Crystal & Space group & Functional & Softest optical mode frequency at q = 0 (negative if unstable) [cm-1] \\
\hline
AgCoRu₆ & Pm3̄ & MACE-MPA-0 (machine-learned potential) & -89.90 \\